Ru on Mg's site in rutile MgF2 (space group P42/mnm) was studied in DD-RSH-CAM (remark: this charge state isn't settled), where its shortest Ru–F bond length, q = 0 equals 2.06 Å, its off-centre displacement of the Ru atom at charge 0 equals 0.01 Å, its shortest Ru–F bond length, q = -1 equals 2.24 Å, its off-centre displacement of the Ru atom at charge -1 equals 0.00 Å, its shortest Ru–F bond length, q = -3 equals 2.26 Å and its off-centre displacement of the Ru atom at charge -3 equals 1.54 Å.